Computed values

crystal & symmetry & theory & result \\
\hline
orthorhombic BaAlTaO5 & Cmce, #64 & HSE06 & calculated lowest direct bandgap 5.11 eV \\
orthorhombic ordered CdSe0.25S0.75 & Pmn2_1, #31 & HSE06 & calculated lowest direct bandgap 2.04 eV; calculated band gap with SOC 1.99 eV \\